[ωB97M-V//PBE0-D3(BJ)] gaseous Co(mmp)3, mmp: 1-methoxy-2-methyl-2-propoxo (remark: a ground state's spin is unsure): ground-state spin multiplicity = 5
[ωB97M-V//PBE0-D3(BJ)] gaseous ZrMe2 (remark: spin-contaminated; a ground state's spin is unsure): ground-state spin multiplicity = 1
[ωB97M-V//ωB97X-D3(BJ)] gaseous NiF(dmamp)⁻, anion of: (1-dimethylamino-2-methyl-2-propoxo)fluoronickel: spin multiplicity of the ground state = 2
[ωB97M-V//ωB97X-D3(BJ)] gaseous OsBr3, name: osmium tribromide: spin multiplicity of the ground state = 4